HSE06 hybrid DFT run on Zr9O2N4 (P-3c1) finished: computed VBM–CBM gap = 0.00 eV
HSE06 hybrid DFT run on LiCd2InS4 (I-42m) finished: computed VBM–CBM gap = 2.71 eV
HSE06 hybrid DFT run on La2ReO5 (No. 87) finished: computed VBM–CBM gap = 2.16 eV
DD-RSH-CAM with spin-orbit coupling run on YWN3 (No. 15) finished: computed VBM–CBM gap = 3.71 eV
r2SCAN+U run on KGe2V3O9 (No. 194) finished: computed VBM–CBM gap = 1.43 eV
G0W0 with spin-orbit coupling run on Rb2HgTe2 (No. 72) finished: computed VBM–CBM gap = 2.34 eV
HSE06 hybrid DFT run on Zn2HfO4 (No. 12) finished: computed VBM–CBM gap = 4.55 eV
r2SCANh run on Rb2MoS4 (No. 62) finished: computed VBM–CBM gap = 2.38 eV
HSE06 hybrid DFT run on BaSm4Si3O12Se (No. 173) (remark: 4f levels left out) finished: computed VBM–CBM gap = 3.60 eV
HSE06 hybrid DFT run on CaBe2N2 (No. 164) finished: computed VBM–CBM gap = 3.08 eV
HSE06 hybrid DFT run on K4MgCl6 (No. 167) finished: computed VBM–CBM gap = 6.38 eV
TASK run on YSbSe3 (No. 11) finished: computed VBM–CBM gap = 1.58 eV
HSE06 hybrid DFT run on NpTi2O6 (No. 12) finished: computed VBM–CBM gap = 3.43 eV
r2SCAN meta-GGA run on LaNiZn4 (No. 187) finished: computed VBM–CBM gap = 0.00 eV
r2SCAN meta-GGA run on BaAlBO4 (P21/c) finished: computed VBM–CBM gap = 4.61 eV
DD-RSH-CAM with spin-orbit coupling run on BaY2Se4 (No. 62) finished: computed VBM–CBM gap = 2.49 eV